Calculated properties

With PBEsol+D3(BJ), we obtain for a neutral As vacancy (next to 1 Al and 3 In) in In2AlAs3 in P3m1 (24-atom cell) a computed HOMO-LUMO gap of 0.000 eV.